[PBEsol] Ta2GeSi3 in Amm2, (010) surface, 4.6 Å film: work function = 4.44 eV
[PBE] As4P3Br3, neutral As monovacancy (next to 4 P) in a sheet, 30-atom cell (remark: doubtful): work function = 4.37 eV
[r²SCAN] orthorhombic Hf2Ti2NbN5(010) in #44, 8.8 Å film: work function = 2.46 eV
[vdW-DF-cx] rhombohedral NbSSe in #160, 2D form, 2 layers (remark: doubtful): work function = 5.96 eV
[RPBE] orthorhombic FeNiB2(110) in #38, 6.2 Å film: work function = 5.07 eV
[LDA] orthorhombic Ti3Cu2Al(010) in #59, 4.2 Å film: work function = 4.19 eV
[PBEsol] InSbTe3, neutral Sb monovacancy in a sheet, 20-atom cell (remark: doubtful): work function = 4.99 eV
[PBE] delafossite LaCuO2(10-10), 7.8 Å film: work function = 3.75 eV
[PBE] TiGeSi in C2/c, (100) surface, 6.4 Å film: work function = 4.24 eV
[r²SCAN] Sn2GeTe6, 2D form: work function = 5.24 eV
[PBE] nickel monosilicide, slab model of the (001) surface, about 8 Å thick, with Ge for the outermost Si: work function = 4.52 eV
[rev-vdW-DF2] tetragonal VCo3(100) in #139, 6.9 Å film (remark: doubtful): work function = 4.79 eV